Task: estimate the r²SCAN result for PdAg4Au7 (space group P-1).
Answer: formation energy from the elements -0.09 eV atom⁻¹

Q: What does r²SCAN+rVV10 give for Rb2RuCl2F4 (space group C2/m)?
A: The formation energy from the elements is -2.26 eV atom⁻¹.

Task: estimate the r²SCAN result for Ca3Cu5Ga6 (space group Pmmn).
Answer: formation energy from the elements -0.35 eV atom⁻¹

Task: estimate the r²SCAN result for VPd5Au2 (space group Pbam).
Answer: formation energy from the elements -0.19 eV atom⁻¹

Q: What does r²SCAN give for ScZn11Al (space group C2/m)?
A: The formation energy from the elements is -0.15 eV atom⁻¹.

Task: estimate the r²SCAN result for Co5Se8 (space group F-43m).
Answer: formation energy from the elements -0.32 eV atom⁻¹

Task: estimate the r²SCAN+rVV10 result for Na3YU2Se6 (space group C2/m).
Answer: formation energy from the elements -1.70 eV atom⁻¹

Task: estimate the r²SCAN result for ScHf2Ga9 (space group P4/mmm).
Answer: formation energy from the elements -0.42 eV atom⁻¹

Q: What does r²SCAN+rVV10 give for Ti2NbSe6 (space group C2/m)?
A: The formation energy from the elements is -1.18 eV atom⁻¹.

Task: estimate the r²SCAN result for Ba2AuGe3 (space group P-6m2).
Answer: formation energy from the elements -0.63 eV atom⁻¹

Q: What does r²SCAN+rVV10 give for Tl2HfI2Cl4 (space group C2/m)?
A: The formation energy from the elements is -1.53 eV atom⁻¹.

Task: estimate the r²SCAN+rVV10 result for C10H6O4 (space group Fdd2).
Answer: formation energy from the elements -0.23 eV atom⁻¹